wet-etch step in which aqueous H2O2 breaks the Si-O bond of the SiO2 cluster model Si(OH)3-OSiH3 while keeping its own O-O bond, 3 further explicit waters, etchant at 1 mol/L, associative path by ωB97M-V/C-PCM//B3LYP-D4 (remark: this method missed its lab check; the change with temperature is unreliable) -> log10(k_Eyring/s⁻¹) per bond at 80 °C with 1 mol/L etchant -1.7
the aqueous cleavage of the Nb-O bond of NbO(OH)2-ONbO(OH)2 (a cluster model of Nb2O5) by F⁻, 3 further explicit waters, etchant at 1 mol/L, a path on which the metal first binds the new group by r2SCAN-D4/SMD//B3LYP-D4 (remark: this method missed its lab check; the change with temperature is unreliable; the metal has fewer neighbors than in many solids, so may react far more easily than its film; the metal may hold too few waters; ωB97M-V's barriers on metals are below measured ones; forms with a further bridge, which can be much lower, were left out) -> log10(k_Eyring/s⁻¹) per bond at 80 °C with 1 mol/L etchant 6.1
the aqueous cleavage of the Sn-O bond of Sn(OH)3-OSn(OH)3 (a cluster model of SnO2) by HCl, 3 further explicit waters, etchant at 1 mol/L, its parts already together, a path on which the metal first binds the new group by LC-ωPBE-D3(BJ)/SMD//B3LYP-D4 (remark: this method missed its lab check; the change with temperature is unreliable; the metal has fewer neighbors than in many solids, so may react far more easily than its film; the metal may hold too few waters; ωB97M-V's barriers on metals are below measured ones; forms with a further bridge, which can be much lower, were left out) -> log10 of the Eyring rate constant per bond (s⁻¹) at 80 °C and 1 M preassociated etchant 5.6
breaking of the P–O linkage by the HF2⁻ ion in water for phosphosilicate glass modeled as the PO(OH)2-OPO(OH)2 cluster, 3 further explicit waters, etchant at 1 mol/L, associative path by ωB97M-V/C-PCM//B3LYP-D4 (remark: this method missed its lab check; the change with temperature is unreliable) -> log10(k_Eyring/s⁻¹) per bond at 80 °C with 1 mol/L etchant 1.0
the aqueous cleavage of the Si-F bond of SiH2(SiH3)-F (a cluster model of silicon after a halogen's etch) by OH⁻, 3 further explicit waters, etchant at 1 mol/L, associative path by r2SCAN-D4/SMD//B3LYP-D4 (remark: this method missed its lab check; the change with temperature is unreliable; rough, as its top isn't a saddle) -> log10(k_Eyring/s⁻¹) per bond at 80 °C with 1 mol/L etchant 6.7
aqueous-phase H2O2 oxidation of the Si-H bond in SiF3-H, 3 further explicit waters, etchant at 1 mol/L, multistep oxidation by ωB97M-V/C-PCM//B3LYP-D4 (remark: this method missed its lab check; the change with temperature is unreliable) -> log10(k_Eyring/s⁻¹) per bond at 80 °C with 1 mol/L etchant -0.4
aqueous reaction [BF3-OH]⁻ + HF (B-O bond cleavage), 3 further explicit waters, etchant at 1 mol/L, direct path with no adduct by r2SCAN-D4/SMD//B3LYP-D4 (remark: this method missed its lab check; the change with temperature is unreliable) -> log10(k_Eyring/s⁻¹) per bond at 80 °C with 1 mol/L etchant -3.4
the aqueous cleavage of the Si-N bond of Si(CH3)(OH)2-NHSiH3 (a cluster model of SiCN) by H3PO4, 3 further explicit waters, etchant at 1 mol/L, associative path by LC-ωPBE-D3(BJ)/SMD//B3LYP-D4 (remark: this method missed its lab check; the change with temperature is unreliable; ωB97M-V's Si-N barriers are far below those from measured etch rates) -> log10(k_Eyring/s⁻¹) per bond at 80 °C with 1 mol/L etchant 4.4, log10(k_Eyring/s⁻¹) per bond at 160 °C with 1 mol/L etchant 3.9
the aqueous cleavage of the Ge-Si bond of GeH2(SiH3)-SiH3 (a cluster model of SiGe) by HF with H3O⁺, 3 further explicit waters, etchant at 1 mol/L, its parts already together, direct path with no adduct by r2SCAN-D4/SMD//B3LYP-D4 (remark: this method missed its lab check; the change with temperature is unreliable; ωB97M-V's barriers for Ge and SiGe are far above those from measured etch rates) -> log10 of the Eyring rate constant per bond (s⁻¹) at 80 °C and 1 M preassociated etchant -24.7
aqueous cleavage of the Si-O bond of SiF2-O in the ring SiF2O(SiH2O)4 (a cluster model of SiO2) by water (helped by H3PO4), 3 further explicit waters, etchant at 1 mol/L, associative path by r2SCAN-D4/SMD//B3LYP-D4 (remark: this method missed its lab check; the change with temperature is unreliable) -> log10(k_Eyring/s⁻¹) per bond at 80 °C with 1 mol/L etchant 3.3, log10(k_Eyring/s⁻¹) per bond at 160 °C with 1 mol/L etchant 2.9
Hf-N bond-breaking reaction in wet etching of an oxidized hafnium nitride surface (modeled as the cluster Hf(OH)3-NHHf(OH)3) by aqueous HF2⁻, 3 further explicit waters, etchant at 1 mol/L, a path on which the metal first binds the new group by r2SCAN-D4/SMD//B3LYP-D4 (remark: this method missed its lab check; the change with temperature is unreliable; the metal has fewer neighbors than in many solids, so may react far more easily than its film; the metal may hold too few waters; ωB97M-V's barriers on metals are below measured ones; forms with a further bridge, which can be much lower, were left out) -> log10(k_Eyring/s⁻¹) per bond at 80 °C with 1 mol/L etchant -0.3
the aqueous oxidation of the Ge-Sn bond of Ge(OH)3-SnH3 (a cluster model of GeSn) by HO2⁻, 3 further explicit waters, etchant at 1 mol/L, multistep oxidation by PBE0-D3(BJ)/SMD//B3LYP-D4 (remark: this method missed its lab check; the change with temperature is unreliable) -> log10(k_Eyring/s⁻¹) per bond at 80 °C with 1 mol/L etchant 3.9
the aqueous cleavage of the Si-N bond of Si(NH2)3-NHSiH3 (a cluster model of silicon nitride) by NH2O⁻, 3 further explicit waters, etchant at 1 mol/L, associative path by r2SCAN-D4/SMD//B3LYP-D4 (remark: this method missed its lab check; the change with temperature is unreliable; ωB97M-V's Si-N barriers are far below those from measured etch rates) -> log10(k_Eyring/s⁻¹) per bond at 80 °C with 1 mol/L etchant 2.9
the aqueous oxidation of the Ge-Si bond of GeHF2-SiH3 (a cluster model of SiGe) by peracetic acid, 3 further explicit waters, etchant at 1 mol/L, multistep oxidation by r2SCAN-D4/SMD//B3LYP-D4 (remark: this method missed its lab check; the change with temperature is unreliable; ωB97M-V's barriers for Ge and SiGe are far above those from measured etch rates) -> log10(k_Eyring/s⁻¹) per bond at 80 °C with 1 mol/L etchant 2.5
hydrolytic cleavage of the Si–H bond in SiH2(SiH3)-H (a cluster representing silicon) in liquid water, 3 further explicit waters, in pure water, direct path with no adduct by r2SCAN-D4/SMD//B3LYP-D4 (remark: this method missed its lab check; the change with temperature is unreliable) -> log10(k_Eyring/s⁻¹) per bond at 80 °C in pure water -5.0, log10(k_Eyring/s⁻¹) per bond at 160 °C in pure water -3.3
aqueous SiH3-Br + HF reaction (Si-Br cleavage), 3 further explicit waters, etchant at 1 mol/L, associative path by LC-ωPBE-D3(BJ)/SMD//B3LYP-D4 (remark: this method missed its lab check; the change with temperature is unreliable) -> log10(k_Eyring/s⁻¹) per bond at 80 °C with 1 mol/L etchant 7.7
the aqueous cleavage of the Si-O bond of Si(OH)3-OGa(OH)2(H2O) (a cluster model of a silicate of Ga) by acid hydrolysis with H3O⁺, 3 further explicit waters, etchant at 1 mol/L, associative path by ωB97M-V/C-PCM//B3LYP-D4 (remark: this method missed its lab check; the change with temperature is unreliable; the metal has fewer neighbors than in many solids, so may react far more easily than its film; the metal may hold too few waters; forms with a further bridge, which can be much lower, were left out) -> log10(k_Eyring/s⁻¹) per bond at 80 °C with 1 mol/L etchant 3.5, log10(k_Eyring/s⁻¹) per bond at 160 °C with 1 mol/L etchant 3.0
the aqueous cleavage of the Si-C bond of Si(CH2SiH3)2F-CH2SiH3 (a cluster model of SiC or SiCO) by OH⁻, 3 further explicit waters, etchant at 1 mol/L, associative path by PBE0-D3(BJ)/SMD//B3LYP-D4 (remark: this method missed its lab check; the change with temperature is unreliable) -> log10(k_Eyring/s⁻¹) per bond at 80 °C with 1 mol/L etchant -4.8
aqueous Si(OH)3-F + H3PO4 reaction (Si-F cleavage), 3 further explicit waters, etchant at 1 mol/L, associative path by ωB97M-V/C-PCM//B3LYP-D4 (remark: this method missed its lab check; the change with temperature is unreliable) -> log10(k_Eyring/s⁻¹) per bond at 80 °C with 1 mol/L etchant 0.5, log10(k_Eyring/s⁻¹) per bond at 160 °C with 1 mol/L etchant 0.6
the aqueous cleavage of the Si-Si bond of SiHF2-SiH3 (a cluster model of silicon) by F⁻, 3 further explicit waters, etchant at 1 mol/L, associative path by r2SCAN-D4/SMD//B3LYP-D4 (remark: this method missed its lab check; the change with temperature is unreliable) -> log10(k_Eyring/s⁻¹) per bond at 80 °C with 1 mol/L etchant 3.6
Si–O bond cleavage in Si(OSiH3)F2-OSiH3 (a cluster model of SiO2) by H3PO4 in aqueous solution, 3 further explicit waters, etchant at 1 mol/L, associative path by LC-ωPBE-D3(BJ)/SMD//B3LYP-D4 (remark: this method missed its lab check; the change with temperature is unreliable) -> log10(k_Eyring/s⁻¹) per bond at 80 °C with 1 mol/L etchant 2.0, log10(k_Eyring/s⁻¹) per bond at 160 °C with 1 mol/L etchant 2.0
the aqueous cleavage of the Zr-N bond of Zr(OH)3-NHZr(OH)3 (a cluster model of the oxidised surface of a nitride of Zr) by H2O2 (keeping its O-O bond), 3 further explicit waters, etchant at 1 mol/L, a path on which the metal first binds the new group by r2SCAN-D4/SMD//B3LYP-D4 (remark: this method missed its lab check; the change with temperature is unreliable; the metal has fewer neighbors than in many solids, so may react far more easily than its film; the metal may hold too few waters; ωB97M-V's barriers on metals are below measured ones; forms with a further bridge, which can be much lower, were left out) -> log10(k_Eyring/s⁻¹) per bond at 80 °C with 1 mol/L etchant 5.9
wet-etch reaction in which HF in water breaks the Si-Si bond of silicon modeled as a SiH2(OH)-SiH2OH cluster, 3 further explicit waters, etchant at 1 mol/L, associative path by DLPNO-CCSD(T)/CBS//B3LYP-D4 plus ωB97M-V/SMD solvation (remark: this method missed its lab check; the change with temperature is unreliable) -> log10(k_Eyring/s⁻¹) per bond at 80 °C with 1 mol/L etchant 0.5
aqueous Ge-Si scission with NH2O⁻ as the etching species (GeH2(SiH3)-SiH3 cluster for SiGe), 3 further explicit waters, etchant at 1 mol/L, direct path with no adduct by r2SCAN-D4/SMD//B3LYP-D4 (remark: this method missed its lab check; the change with temperature is unreliable; ωB97M-V's barriers for Ge and SiGe are far above those from measured etch rates) -> log10(k_Eyring/s⁻¹) per bond at 80 °C with 1 mol/L etchant -6.7
the aqueous cleavage of the Si-Si bond of SiH2(SiH3)-SiH3 (a cluster model of silicon) by F⁻ with NH4⁺, 3 further explicit waters, etchant at 1 mol/L, its parts already together, associative path by PBE0-D3(BJ)/SMD//B3LYP-D4 (remark: this method missed its lab check; the change with temperature is unreliable) -> log10 of the Eyring rate constant per bond (s⁻¹) at 80 °C and 1 M preassociated etchant -5.7
aqueous cleavage of the Si-Si bond of SiH2(OH)-SiH2BH3⁻ (a cluster model of boron-doped silicon) by HF2⁻, 3 further explicit waters, etchant at 1 mol/L, associative path by DLPNO-CCSD(T)/CBS//B3LYP-D4 plus ωB97M-V/SMD solvation (remark: this method missed its lab check; the change with temperature is unreliable; continuum solvation is poor at so high a charge) -> log10(k_Eyring/s⁻¹) per bond at 80 °C with 1 mol/L etchant -10.0
Zr–O bond cleavage in Zr(OH)3-OZr(OH)3 (ZrO2 cluster model) by HF2⁻ and NH4⁺ in aqueous solution, 3 further explicit waters, etchant at 1 mol/L, its parts already together, a path on which the metal first binds the new group by r2SCAN-D4/SMD//B3LYP-D4 (remark: this method missed its lab check; the change with temperature is unreliable; rough, as its top isn't a saddle; the metal has fewer neighbors than in many solids, so may react far more easily than its film; the metal may hold too few waters; ωB97M-V's barriers on metals are below measured ones; forms with a further bridge, which can be much lower, were left out) -> log10 of the Eyring rate constant per bond (s⁻¹) at 80 °C and 1 M preassociated etchant 5.9
the aqueous oxidation of the Si-Si bond of Si(SiH3)(OH)2-SiH3 (a cluster model of silicon) by peracetic acid, 3 further explicit waters, etchant at 1 mol/L, multistep oxidation by PBE0-D3(BJ)/SMD//B3LYP-D4 (remark: this method missed its lab check; the change with temperature is unreliable) -> log10(k_Eyring/s⁻¹) per bond at 80 °C with 1 mol/L etchant 0.9
Si–O bond cleavage in the silicon oxynitride cluster model Si(NH2)(OH)2-OSiH3 by HF in aqueous solution, 3 further explicit waters, etchant at 1 mol/L, associative path by DLPNO-CCSD(T)/CBS//B3LYP-D4 plus ωB97M-V/SMD solvation (remark: this method missed its lab check; the change with temperature is unreliable; probably overstates the barrier, as another protonated group would leave first) -> log10(k_Eyring/s⁻¹) per bond at 80 °C with 1 mol/L etchant -0.8
aqueous B-O scission with OH⁻ as the etching species (B(OH)2-OB(OH)2 cluster for B2O3), 3 further explicit waters, etchant at 1 mol/L, associative path by r2SCAN-D4/SMD//B3LYP-D4 (remark: this method missed its lab check; the change with temperature is unreliable) -> log10(k_Eyring/s⁻¹) per bond at 80 °C with 1 mol/L etchant 7.0
Si–C bond cleavage by aqueous OH⁻ in the low-k organosilicate cluster model Si(OSiH3)3-CH3, 3 further explicit waters, etchant at 1 mol/L, associative path by PBE0-D3(BJ)/SMD//B3LYP-D4 (remark: this method missed its lab check; the change with temperature is unreliable; B3LYP-D4 and ωB97M-V disagree, so the saddle may be misplaced) -> log10(k_Eyring/s⁻¹) per bond at 80 °C with 1 mol/L etchant -9.8
aqueous cleavage of the Si-O bond of SiF3-OPO(OH)2 (a cluster model of phosphosilicate glass) by HF with H3O⁺, 3 further explicit waters, etchant at 1 mol/L, its parts already together, associative path by LC-ωPBE-D3(BJ)/SMD//B3LYP-D4 (remark: this method missed its lab check; the change with temperature is unreliable) -> log10 of the Eyring rate constant per bond (s⁻¹) at 80 °C and 1 M preassociated etchant 7.7